Relaxed structures from a DFT study of the gas-phase silylation CuI + SiHCl3 → Cu(SiCl3) + HI

They can include metastable forms and fragments. Learned potentials proposed many of the starting structures.

The reactants' complex (3 Cl, 1 Cu, 1 H, 1 I and 1 Si atoms, singlet), relaxed in ωB97X-D3(BJ):
7
pbc="F F F"
Cu 1.322 0.746 1.182
I 1.102 3.004 1.87
Cl -1.091 -2.109 -1.921
Si -0.514 -0.624 -0.686
H -0.206 0.598 -1.429
Cl -1.867 -0.331 0.769
Cl 1.253 -1.284 0.215
